Computed values

Cu<sub>2</sub>Pt<sub>3</sub> (No. 164) / SevenNet-0 (machine-learned potential) / B<sub>0</sub>: 201 GPa
Ga<sub>3</sub>Nb<sub>2</sub>Pt (No. 194) / PET-MAD-S 1.6 (machine-learned potential) / B<sub>0</sub>: 165 GPa
ScZrS3 (P-6c2) / SevenNet-0 (machine-learned potential) / B<sub>0</sub>: 34 GPa
BaAu2SnSe2S2 (C2) / PET-OMat-S (machine-learned potential) / B<sub>0</sub>: 24 GPa
MoCo3Ni4 (I4/mmm) / SevenNet-l3i5 (machine-learned potential) / B<sub>0</sub>: 247 GPa
Co<sub>2</sub>SiZn (No. 225) / MACE-MPA-0 (machine-learned potential) / B<sub>0</sub>: 209 GPa
HfTiAuCu (P4mm) / GGA-PBEsol / B<sub>0</sub>: 152 GPa
HfVSn2O8 (Immm) / GGA-PBEsol / B<sub>0</sub>: 208 GPa
Cd<sub>3</sub>Mg<sub>2</sub>Te<sub>6</sub>Zn (No. 8) / MACE-MPA-0 (machine-learned potential) / B<sub>0</sub>: 35 GPa
Sc2MnGe2 (P4/mbm) / PET-OMat-S (machine-learned potential) (remark: not the ground state) / B<sub>0</sub>: 84 GPa
Al<sub>5</sub>In<sub>3</sub>Pt<sub>6</sub>Si (No. 146) / GGA-PBEsol / B<sub>0</sub>: 155 GPa
YS2 (P21/c) / GGA-PBEsol / B<sub>0</sub>: 90 GPa
Ge<sub>5</sub>Si (No. 11) / GGA-PBEsol / B<sub>0</sub>: 73 GPa
C<sub>16</sub>N<sub>8</sub>H<sub>48</sub>Br<sub>3</sub>Cl (No. 1) / GGA-PBEsol / B<sub>0</sub>: 10 GPa
YAgAl (P-62m) / PET-MAD-S 1.6 (machine-learned potential) / B<sub>0</sub>: 75 GPa
In<sub>2</sub>NbRh<sub>3</sub> (No. 123) / GGA-PBEsol / B<sub>0</sub>: 193 GPa
silver zinc phosphate (AgZnPO<sub>4</sub>) (No. 82) / GGA-PBEsol / B<sub>0</sub>: 81 GPa
Cu<sub>4</sub>ScYZr<sub>6</sub> (No. 107) / PET-OMat-S (machine-learned potential) / B<sub>0</sub>: 89 GPa
C<sub>2</sub>MoV (No. 164) / PET-OMat-S (machine-learned potential) / B<sub>0</sub>: 304 GPa
Al<sub>3</sub>GeMg<sub>3</sub>PdSn (No. 174) / r²SCAN / B<sub>0</sub>: 75 GPa
Pd<sub>2</sub>TiZr (No. 123) / r²SCAN / B<sub>0</sub>: 152 GPa
Br<sub>2</sub>GeLa<sub>2</sub> (No. 12) / MACE-MPA-0+D3(BJ) (machine-learned potential) / B<sub>0</sub>: 20 GPa
As<sub>2</sub>NbTi<sub>2</sub>Zr (No. 63) / PET-MAD-S 1.6 (machine-learned potential) / B<sub>0</sub>: 130 GPa
LiFeHfTiO6 (R3) / r²SCAN / B<sub>0</sub>: 148 GPa
CuZnAs (P63mc) / GGA-PBEsol / B<sub>0</sub>: 82 GPa
Ni<sub>3</sub>Sb<sub>2</sub>Sn<sub>2</sub> (No. 8) / MACE-MPA-0 (machine-learned potential) / B<sub>0</sub>: 98 GPa
C<sub>4</sub>MoTi<sub>2</sub>W (No. 160) / PET-OMat-S (machine-learned potential) / B<sub>0</sub>: 294 GPa
Co<sub>3</sub>Ni<sub>3</sub>Pd<sub>2</sub> (No. 156) / SevenNet-l3i5 (machine-learned potential) / B<sub>0</sub>: 249 GPa
BaBiI<sub>6</sub>Li (No. 149) / SevenNet-l3i5 (machine-learned potential) / B<sub>0</sub>: 13 GPa
Co4PtNi3 (R3m) / MACE-MPA-0 (machine-learned potential) / B<sub>0</sub>: 202 GPa
Ag<sub>3</sub>Hf<sub>2</sub>Pt<sub>2</sub>Sc (No. 38) / r²SCAN / B<sub>0</sub>: 127 GPa
TiNi5 (Cmmm) / EAM (force field) / B<sub>0</sub>: 158 GPa